We ran DFT (r2SCAN) on La2MgSnN (P4/mmm) and found that its density of states at the Fermi energy is 0.48 per eV per atom.

We ran DFT (r2SCAN) on Fe2Pt6B (Fm-3m) and found that its density of states at the Fermi energy is 0.30 per eV per atom.

When Hf2Nb2Pd (I4/mmm) is calculated with DFT (r2SCAN), the density of states at the Fermi energy is 0.81 per eV per atom.

When HfTa6Mo2 (C2/m) is calculated with DFT (r2SCAN), the density of states at the Fermi energy is 0.94 per eV per atom.